otherwise clean Si(001)-2×1, strained by −3.0% in its plane, reaction H* + H* → H2(g) (recombinative desorption) at neighbouring atoms of two dimers in one row (Si-H and Si-H), 2.22 nm² cell by r2SCAN+rVV10 (remark: this method missed its lab check on barriers; a state with two lone dangling bonds may have a lower, spin-polarized form) => forward activation energy 2.04 eV, barrier for the back reaction of the adsorbed products 0.31 eV
amorphous SiO2 surface with an OH density of 4.1 nm⁻², reaction O-H* + O-BCl2* → (O)2BCl* + HCl (later ligand exchange; following O-H* + BCl3 → O-BCl2* + HCl; the grafted B is bonded to one O and one OH of the surface), cell cross-section 1.45 nm² parallel to the surface by HSE06-D3(BJ)//r2SCAN+rVV10 (remark: r2SCAN+rVV10 missed its lab check on barriers; one patch of a glass that a learned potential made) => forward activation energy 0.60 eV, barrier for the back reaction of the adsorbed products 0.89 eV